First-principles data

r²SCAN run on Cu4SrSe4 (space group P-3m1) finished: density ρ = 6.05 g/cc, atomization energy per atom = 3.60 eV per atom, total DOS at the Fermi energy = 0.121 per eV per atom
r2SCAN+rVV10 run on Al2ZnSiP4 (space group I-42m) finished: density ρ = 2.87 g/cc, atomization energy per atom = 4.08 eV per atom
GGA-PBEsol run on SrCaPt (space group Pnma) finished: density ρ = 6.53 g/cc, total DOS at the Fermi energy = 0.29 per eV per atom
r²SCAN run on AlRbSe2 (space group I-42d) finished: density ρ = 3.72 g/cc, decomposition energy (negative if stable) = 64 meV/atom, atomization energy per atom = 3.65 eV per atom
r²SCAN run on W2Cd2Li2O9 (space group P-3c1) finished: density ρ = 7.04 g/cc, decomposition energy (negative if stable) = 50 meV/atom, atomization energy per atom = 5.20 eV per atom
r²SCAN run on SnLa2CaO6 (space group R-3) finished: density ρ = 6.11 g/cc, decomposition energy (negative if stable) = 32 meV/atom, atomization energy per atom = 6.11 eV per atom
r²SCAN run on Ni4GdB4 (space group P4_2/n) finished: density ρ = 7.68 g/cc, decomposition energy (negative if stable) = 62 meV/atom, atomization energy per atom = 5.69 eV per atom, total DOS at the Fermi energy = 0.40 per eV per atom
vdW-DF-cx run on TlHS (space group Pnma) finished: density ρ = 6.43 g/cc
GGA-PBEsol run on GaAcO3 (space group Cm) finished: density ρ = 7.46 g/cc
r²SCAN run on Ir3DyB2 (space group P6/mmm) finished: density ρ = 15.81 g/cc, decomposition energy (negative if stable) = 5 meV/atom, total DOS at the Fermi energy = 0.28 per eV per atom
r²SCAN run on AuTh2 (space group I4/mcm) finished: density ρ = 13.08 g/cc, decomposition energy (negative if stable) = -2 meV/atom, atomization energy per atom = 5.56 eV per atom, total DOS at the Fermi energy = 1.14 per eV per atom
r2SCAN+rVV10 run on ZnSb2O4 (space group P42/mbc) finished: density ρ = 5.82 g/cc, atomization energy per atom = 4.19 eV per atom
r²SCAN run on Al2CuHf (space group P4/mmm) finished: density ρ = 7.76 g/cc, decomposition energy (negative if stable) = 62 meV/atom, atomization energy per atom = 4.75 eV per atom, total DOS at the Fermi energy = 0.32 per eV per atom
GGA-PBEsol run on PtLi2P (space group P6_3/mmc) finished: density ρ = 7.02 g/cc, total DOS at the Fermi energy = 0.35 per eV per atom
r2SCAN+rVV10 run on AlMg2C (space group P-3m1) finished: density ρ = 2.24 g/cc, decomposition energy (negative if stable) = 73 meV/atom, atomization energy per atom = 3.82 eV per atom, total DOS at the Fermi energy = 0.19 per eV per atom
GGA-PBEsol run on LaThPt2Si2 (space group P-6m2) finished: density ρ = 10.63 g/cc, total DOS at the Fermi energy = 0.84 per eV per atom